Computed values

Within rev-vdW-DF2//r²SCAN+rVV10, rutile SnO₂(110) after hydroxylation to 4.7 terminal and 4.7 bridging OH per nm² and Br exchange of 7.0 OH per nm² (A = 1.29 nm² per surface cell) (remark: sensitive to the slab's thickness) is found to have a change in the vacuum level from the unmodified surface, with potentials aligned deep in the slab of 0.12 eV.